DFT results

[HSE06 hybrid DFT] 2H-AlN, Ga incorporated on the Al sublattice next to Hf incorporated on the Al sublattice (Ga_Al–Hf_Al), charge state 0, total spin 1/2, approximate point group C1: total aluminum spin population = 0.34 electrons, total gallium spin population = 0.01 electrons, total hafnium spin population = 0.32 electrons, total nitrogen spin population = 0.32 electrons
[r2SCAN on HSE06 geometries] alpha-Al2O3 [No. 167], Ge incorporated on the Al sublattice next to La incorporated on the Al sublattice (Ge_Al–La_Al), charge state 0, total spin 1/2, approximate point group C1 (remark: this charge is never the stable one): total aluminum spin population = 0.01 electrons, total germanium spin population = 0.40 electrons, total lanthanum spin population = 0.00 electrons, total oxygen spin population = 0.59 electrons